Formula; Symmetry; System; Theory; Remark; Calculated band gap [eV]; experiment
Cs2AuCuTe2; C2/m; -; DD-r2SCANH; -; 3.1; -
boron monoselenide; -; free-standing 2D crystal, 2L, θ = 180°, Se atop Se; HISS; -; 3.8; -
CrMnB4; #191; SL with (m, n) = (2, 2); HISS; -; 0.0; -
FeZr3Hf3Se2; #189; SL with (m, n) = (1, 1); PBEsol+DMFT; -; 0.0; -
LaCN2Br; #11; -; DFT-r2SCAN; -; 3.7; -
SnRh2SiS2; #2; SL with (m, n) = (4, 4); SOGGA11; doubtful: so small a gap may close between the k-points; 0.0; -
zinc gallium selenide; #111; -; DFT-r2SCAN; -; 1.7; ZnGa2Se4 (phase not stated): band gap = 2.2 eV (298 K, approximate value)
MoTeSeF; #10; SL with (m, n) = (1, 1); DFT-HSE06; -; 0.0; -
Pd3Zn; #194; -; DFT-HSE06; -; 0.0; -
HZO; #4; SL with (m, n) = (2, 2); DFT-HSE06; -; 5.3; -
GaAu3Te4; #121; -; r2SCAN+D4; -; 0.0; -
La3YO; #221; -; DFT-HSE06; -; 0.0; -
PbSnSe2; -; sheet, two layers, turned 180°, Pb over a deeper Se; DFT-HSE06; -; 0.0; -
PtIrSi2; #26; SL with (m, n) = (1, 1); DFT-HSE06; -; 0.0; -
Al2CuLiSe4; #82; -; DD-PBE0; -; 2.9; -
In2CaSr2Sb4; #12; -; DFT-HSE06; -; 0.0; -